Calculated properties

[r²SCAN] TaAlCaO5 (P2_1/c): m*_DOS (electrons) = 1.6 mₑ, effective density of states in the conduction band at 300 K = 5.2e+19 per cm³, energy separation between the two lowest conduction bands = 0.01 eV, hole effective mass = 3.1 mₑ, m*_DOS,h = 5.0 mₑ, hole effective density of states (Nv) at 300 K = 2.8e+20 per cm³
[r²SCAN] Ag2ZrB2O6 (C2/m): m*_DOS (electrons) = 0.44 mₑ, effective density of states in the conduction band at 300 K = 7.4e+18 per cm³, energy separation between the two lowest conduction bands = 2.21 eV, hole effective mass = 2.3 mₑ, m*_DOS,h = 3.9 mₑ, hole effective density of states (Nv) at 300 K = 1.9e+20 per cm³